First-principles data

## amorphous In2O3, O atom (bonded to 3 In; 3.82 Å from the defect) at an O vacancy holding one H (charge +1; as H on metal; the missing O was bonded to 3 In; nearest metals In at 1.9 Å, In at 2.3 Å, In at 2.4 Å, In at 3.4 Å and In at 4.0 Å)
HSE06 on r²SCAN geometries results
remark: such values missed their lab check; a learned potential made the glass
quadrupole coupling C_Q of ¹⁷O: 4.07 MHz

## a-InGaZnO4 (low density, 5.53 g/cc), O atom (bonded to 1 In, 1 Ga and 1 Zn; 2.87 Å from the defect) at interstitial H (charge -1; as H on metal; nearest metals Ga at 1.6 Å, In at 2.5 Å, In at 2.5 Å, Zn at 2.6 Å and Ga at 2.6 Å)
LAK on r²SCAN geometries results
remark: such values missed their lab check; a learned potential made the glass; usually not the lowest form at this charge
quadrupole coupling C_Q of ¹⁷O: 4.22 MHz

## amorphous oxide with a metal composition of In:Ga:Zn = 2:1:1, O atom (bonded to 1 In, 1 Ga and 2 Zn at 1.83 to 2.56 Å), defect-free, melt-quenched sample 4
HSE06 on r²SCAN geometries results
remark: such values missed their lab check; a learned potential made the glass; the sign means little, as η is near 1
quadrupole coupling C_Q of ¹⁷O: -3.11 MHz

## amorphous oxide with a metal composition of In:Ga:Zn = 5:1:3, O atom (bonded to 3 In; 2.77 Å from the defect) at an O vacancy holding two H (charge +2; as one H on metal and a hydroxyl; the missing O was bonded to 3 In and 1 Zn; nearest metals In at 2.0 Å, In at 2.5 Å, In at 2.6 Å, Zn at 2.6 Å and In at 3.6 Å)
r2SCAN meta-GGA results
remark: such values missed their lab check; a learned potential made the glass
quadrupole coupling C_Q of ¹⁷O: 6.25 MHz
field-gradient asymmetry η: 0.42